Computed values

r2SCAN run on Rh2MgSb(221) surface (No. 225) finished: vacuum work function = 4.01 eV
r2SCAN run on Ir3Ti2Li(0001) surface (No. 164) finished: vacuum work function = 3.65 eV
r2SCAN run on ZnNi2Tb2(011) surface (No. 71), ISPIN = 1 finished: vacuum work function = 2.93 eV
PBEsol run on Zr4N(041) surface (No. 64) finished: vacuum work function = 3.84 eV
r2SCAN run on FeTaAs(111) surface (No. 62) finished: vacuum work function = 4.31 eV
r2SCAN run on Hf5Hg3 (P4/mmm), (001) surface finished: vacuum work function = 3.99 eV
r2SCAN run on Hf2GdN3(10-11) surface (No. 164) finished: vacuum work function = 2.61 eV
r2SCAN run on Ni3Si (trinickel silicide) (No. 139), (114) slab, ISPIN = 1 finished: vacuum work function = 4.90 eV
r2SCAN run on TiGeSi(021) surface (No. 63) finished: vacuum work function = 4.69 eV
r2SCAN run on TaNi2Al5 (I4/mmm), (114) surface, no spin finished: vacuum work function = 4.65 eV
r2SCAN run on CrHf5Sb2(100) surface (No. 140) finished: vacuum work function = 4.10 eV
r2SCAN run on Zr4PdGa (P4/mcc), (101) surface finished: vacuum work function = 3.60 eV
r2SCAN run on Fe4GdB(11-22) surface (No. 191) finished: vacuum work function = 3.67 eV
r2SCAN+rVV10 run on perovskite-type Rh3CeB(110) surface finished: vacuum work function = 3.69 eV
r2SCAN+rVV10 run on BiSnNa2(110) surface (No. 57) finished: vacuum work function = 2.54 eV
r2SCAN run on Ta2Cu (I4/mcm), (310) surface finished: vacuum work function = 4.26 eV
r2SCAN run on Bi12AlO20 (I23), (110) surface finished: vacuum work function = 5.25 eV
r2SCAN run on PtOsNb6(211) surface (No. 200) finished: vacuum work function = 3.97 eV
r2SCAN run on GaZr4N3 (P63/mmc), (10-10) surface finished: vacuum work function = 3.02 eV
PBEsol run on T1-pentamolybdenum trisilicide(411) surface finished: vacuum work function = 4.43 eV
r2SCAN run on Mo2TaTi2(20-25) surface (No. 166) finished: vacuum work function = 3.61 eV
r2SCAN run on WNbB(101) surface (No. 63) finished: vacuum work function = 4.69 eV
r2SCAN+rVV10 run on HfAsTe(011) surface (No. 71) finished: vacuum work function = 5.01 eV
r2SCAN+rVV10 run on Cu2Ta3(105) surface (No. 139) finished: vacuum work function = 4.63 eV
r2SCAN+rVV10 run on GaSc4S2(130) surface (No. 63) finished: vacuum work function = 3.44 eV
r2SCAN run on GaCd3O4(120) surface (No. 31) finished: vacuum work function = 3.62 eV
r2SCAN run on Ga3Nb2Ti3(21-31) surface (No. 193) finished: vacuum work function = 4.09 eV
r2SCAN+rVV10 run on CuNi2Ti(001) surface (No. 59), ISPIN = 1 finished: vacuum work function = 4.82 eV
r2SCAN+rVV10 run on Sn6ScTe8(0001) surface (No. 148) finished: vacuum work function = 5.23 eV
r2SCAN run on Ge2Te3 (P-31m), (10-12) surface finished: vacuum work function = 4.83 eV
r2SCAN run on Ba6RhPt2 (Pnnm), (102) surface finished: vacuum work function = 2.20 eV
r2SCAN+rVV10 run on Sc3Cu2Ga (P-3m1), (01-12) surface finished: vacuum work function = 3.40 eV